Calculated properties

When CuFe2O6 (P312) is calculated with r²SCAN, the formation energy from the elements is -0.97 eV atom⁻¹. When FeVTe₃ (#11) is calculated with r2SCAN+rVV10, the formation energy from the elements is -0.30 eV atom⁻¹. When Mn₂NiZn (#225) is calculated with r²SCAN, the formation energy from the elements is -0.19 eV atom⁻¹. When NaBiTe₂ (#166) is calculated with r2SCAN+rVV10, the formation energy from the elements is -0.65 eV atom⁻¹.